{"formula": "first transition state in the aqueous cleavage of the Si-Si bond of Si(NH2)3-SiH3 (a cluster model of silicon-rich nitride) by water", "case": "3 further explicit waters, in pure water, associative path; at this point: Si-O forms and H transfer", "xc": "B3LYP-D4/C-PCM", "interatomic distance r(Si-Si) for the bond to the departing group [Å]": 2.332, "imaginary-mode frequency νi (magnitude) [1/cm]": 96, "length of the forming Si–O bond [Å]": 2.623, "∠(forming bond, bond to LG) [degrees]": 73}
{"formula": "second intermediate in the aqueous cleavage of the Si-Si bond of SiH2(OH)-SiH3 (a cluster model of silicon) by OH⁻ with N(CH3)4⁺", "case": "3 further explicit waters, etchant at 1 mol/L, its parts already together, associative path; at this point: with the bond broken and a new group on the center", "xc": "B3LYP-D4/C-PCM", "interatomic distance r(Si-Si) for the bond to the departing group [Å]": 4.226}
{"formula": "third transition state in the aqueous oxidation of the Si-Si bond of SiH(OH)2-SiH3 (a cluster model of silicon) by peracetic acid with HF", "case": "3 further explicit waters, etchant at 1 mol/L, its parts already together, multistep oxidation; at this point: 2 Si-O bonds form, Si-Si breaks and O-O breaks", "xc": "B3LYP-D4/C-PCM", "interatomic distance r(Si-Si) for the bond to the departing group [Å]": 2.442, "imaginary-mode frequency νi (magnitude) [1/cm]": 465, "length of the forming Si–O bond [Å]": 2.933, "∠(forming bond, bond to LG) [degrees]": 99}
{"formula": "the first transition state in the aqueous oxidation of the Si-Si bond of SiHF2-SiH3 (a cluster model of silicon) by H2SO5", "case": "3 further explicit waters, etchant at 1 mol/L, its parts already together, multistep oxidation; at this point: Si-O forms and H transfer", "xc": "B3LYP-D4/C-PCM", "interatomic distance r(Si-Si) for the bond to the departing group [Å]": 2.361, "imaginary-mode frequency νi (magnitude) [1/cm]": 303, "length of the forming Si–O bond [Å]": 1.961, "∠(forming bond, bond to LG) [degrees]": 84}
{"formula": "first transition state in the aqueous cleavage of the Si-Si bond of Si(OH)F-Si on an edge of a ten-atom cage cut from silicon and capped with H, as on a (100) face (a cluster model of silicon) by OH⁻ with N(CH3)4⁺", "case": "3 further explicit waters, etchant at 1 mol/L, its parts already together, associative path; at this point: Si-O forms and 2 H transfers", "xc": "B3LYP-D4/C-PCM", "interatomic distance r(Si-Si) for the bond to the departing group [Å]": 2.355, "imaginary-mode frequency νi (magnitude) [1/cm]": 798, "length of the forming Si–O bond [Å]": 2.592, "∠(forming bond, bond to LG) [degrees]": 81}
{"formula": "second transition state in the aqueous oxidation of the Si-Si bond of SiH(OH)-SiH2 in the ring SiH(OH)(SiH2)5 (a cluster model of amorphous silicon) by HO2⁻", "case": "3 further explicit waters, etchant at 1 mol/L, multistep oxidation; at this point: Si-O forms, Si-Si breaks, O-O breaks and H transfer", "xc": "B3LYP-D4/C-PCM", "interatomic distance r(Si-Si) for the bond to the departing group [Å]": 2.529, "imaginary-mode frequency νi (magnitude) [1/cm]": 436}
{"formula": "first intermediate in the aqueous cleavage of the Si-Si bond of SiH-Si at a corner of a ten-atom cage cut from silicon and capped with H, as on a (111) face (a cluster model of silicon) by NH2O⁻", "case": "3 further explicit waters, etchant at 1 mol/L, associative path; at this point: adduct", "xc": "B3LYP-D4/C-PCM", "interatomic distance r(Si-Si) for the bond to the departing group [Å]": 2.357, "Si-O bond length (entering group) [Å]": 1.877, "new bond–leaving group bond angle [degrees]": 89}
{"formula": "intermediate in the aqueous oxidation of the Si-Si bond of SiHF-Si on an edge of a ten-atom cage cut from silicon and capped with H, as on a (100) face (a cluster model of silicon) by ClO⁻", "case": "3 further explicit waters, etchant at 1 mol/L, multistep oxidation; at this point: adduct", "xc": "B3LYP-D4/C-PCM", "interatomic distance r(Si-Si) for the bond to the departing group [Å]": 2.373, "Si-O bond length (entering group) [Å]": 1.894, "new bond–leaving group bond angle [degrees]": 84}
{"formula": "first intermediate in the aqueous cleavage of the Si-Si bond of SiH(SiH3)(OH)-SiH3 (a cluster model of silicon) by OH⁻ with N(CH3)4⁺", "case": "3 further explicit waters, etchant at 1 mol/L, its parts already together, associative path; at this point: adduct", "xc": "B3LYP-D4/C-PCM", "interatomic distance r(Si-Si) for the bond to the departing group [Å]": 2.356}
{"formula": "first transition state in the aqueous oxidation of the Si-Si bond of Si(OH)3-SiH2PH2 (a cluster model of phosphorus-doped silicon) by HO2⁻", "case": "3 further explicit waters, etchant at 1 mol/L, multistep oxidation; at this point: Si-O forms", "xc": "B3LYP-D4/C-PCM", "interatomic distance r(Si-Si) for the bond to the departing group [Å]": 2.331, "imaginary-mode frequency νi (magnitude) [1/cm]": 91, "length of the forming Si–O bond [Å]": 2.414, "∠(forming bond, bond to LG) [degrees]": 76}
{"formula": "SiH(SiH3)2-SiH3 (Si cluster model), second transition state of Si-Si bond cleavage by HF2⁻ in aqueous solution", "case": "4 further explicit waters, etchant at 1 mol/L, associative path; at this point: Si-Si breaks and 2 H transfers", "xc": "B3LYP-D4/C-PCM", "interatomic distance r(Si-Si) for the bond to the departing group [Å]": 3.425, "imaginary-mode frequency νi (magnitude) [1/cm]": 1058}
{"formula": "the first transition state in the aqueous oxidation of the Si-Si bond of Si(SiH3)2F-SiH3 (a cluster model of silicon) by H2O2 with NH3", "case": "3 further explicit waters, etchant at 1 mol/L, its parts already together, multistep oxidation; at this point: Si-O forms and H transfer", "xc": "B3LYP-D4/C-PCM", "interatomic distance r(Si-Si) for the bond to the departing group [Å]": 2.352, "imaginary-mode frequency νi (magnitude) [1/cm]": 329, "length of the forming Si–O bond [Å]": 2.427, "∠(forming bond, bond to LG) [degrees]": 81}